Calculated properties

Within DFT-PBE, platinum palladium silicide (PtPdSi2) (Pmc2_1) (+2.4% (010) biaxial strain) is found to have a D(E) averaged from about 0.2 eV below to about 0.2 eV above EF of 0.253 states/eV per atom, a total energy per atom referenced to zero strain of 11.77 meV per atom and a ⟨σ∥⟩ (tension positive) of 4.981 GPa.
Au4In3Sn (Pmm2) (-1.5% biaxial strain in the (010) plane) was studied in DFT-PBEsol (remark: doubtful: the k-mesh, or the interpolation on it, may be too coarse), where its D(E) averaged from about 0.2 eV below to about 0.2 eV above EF equals 0.326 states/eV per atom.
Within DFT-PBE, VNb2TaSi4 (Pmm2) is found to have a D(E) averaged from about 0.2 eV below to about 0.2 eV above EF of 0.439 states/eV per atom.
cubic lanthanum titanium trioxide (+2.4% equibiaxial strain in (001), other strain components zero) was studied in WC, where its D(E) averaged from about 0.2 eV below to about 0.2 eV above EF equals 0.424 states/eV per atom, its total energy per atom referenced to zero strain equals 19.61 meV per atom and its ⟨σ∥⟩ (tension positive) equals 10.04 GPa.
Within DFT-PBE, a sheet of CeTe3 (-2% biaxial strain in its plane) (remark: doubtful) is found to have a D(E) averaged from about 0.2 eV below to about 0.2 eV above EF of 1.596 states/eV per atom and a near-EF spin polarization of 82.20 %.
B2 ZrRu (Pm-3m) was studied in LAK, where its D(E) averaged from about 0.2 eV below to about 0.2 eV above EF equals 0.222 states/eV per atom and its average Fermi velocity equals 7.762 10⁵ m/s.
tin zinc oxide (SnZnO2) (P3m1) (at p = 12 GPa) was studied in AM05+U, where its D(E) averaged from about 0.2 eV below to about 0.2 eV above EF equals 0.174 states/eV per atom and its average Fermi velocity equals 4.461 10⁵ m/s.
intermetallic Ag3In3Sn2 (Pmm2) was studied in DFT-PBEsol, where its D(E) averaged from about 0.2 eV below to about 0.2 eV above EF equals 0.371 states/eV per atom.
Within WC, intermetallic ThAu2 (P6/mmm) is found to have a D(E) averaged from about 0.2 eV below to about 0.2 eV above EF of 0.622 states/eV per atom and an average Fermi velocity of 4.793 10⁵ m/s.
Sn2GeGa (Cm) (lattice fixed to that of Sn2GeSi) was studied in PBE+D3, where its D(E) averaged from about 0.2 eV below to about 0.2 eV above EF equals 0.460 states/eV per atom and its average Fermi velocity equals 9.284 10⁵ m/s.
TaMg (Pm-3m) was studied in DFT-PBE, where its D(E) averaged from about 0.2 eV below to about 0.2 eV above EF equals 0.996 states/eV per atom.
Within PBE+D3(BJ), ordered Zr0.5Ti0.5Se2 (P2/m) (-1.5% (100) biaxial strain) is found to have a D(E) averaged from about 0.2 eV below to about 0.2 eV above EF of 0.238 states/eV per atom, a total energy per atom referenced to zero strain of 4.411 meV per atom and a ⟨σ∥⟩ (tension positive) of -2.013 GPa.
Within DFT (LDA), WMoC2O2 (Cm) (under uniaxial strain of +2% in the [010] direction) is found to have a D(E) averaged from about 0.2 eV below to about 0.2 eV above EF of 0.332 states/eV per atom.
Within DFT (LDA), copper zinc tin oxide (Cu2ZnSnO4) (P-3m1) is found to have a D(E) averaged from about 0.2 eV below to about 0.2 eV above EF of 0.563 states/eV per atom.
Within LAK, tungsten hafnium silicide (WHfSi2) (Pmc2_1) is found to have a D(E) averaged from about 0.2 eV below to about 0.2 eV above EF of 0.556 states/eV per atom.
Within rev-vdW-DF2, hcp copper (P6_3/mmc) (P-3m1 starting geometry) is found to have a D(E) averaged from about 0.2 eV below to about 0.2 eV above EF of 0.336 states/eV per atom and an average Fermi velocity of 9.548 10⁵ m/s.